First-principles data

compound & system & theory & mean bond length from Co to the ligand's alcohol OH [Å] & average Co–N(amine) bond length [Å] & average Co–O distance to the coordinated water molecules [Å] & number of hydrogen bonds accepted from the solute by outer-shell water molecules & number of hydrogen bonds accepted from outer-sphere water molecules \\
\hline
triply charged cation [Co(C2H7NO)(H2O)4]³⁺ in water & octahedral, singlet, ligand bound by 1 alcohol OH and 1 amine N, protonated at coordinated alcohol O; ligand, in any protonation state: ethanolamine & B3LYP-D4/C-PCM with 12 explicit outer waters & 1.926 & 1.933 & 1.922 & 10 & 0.00 \\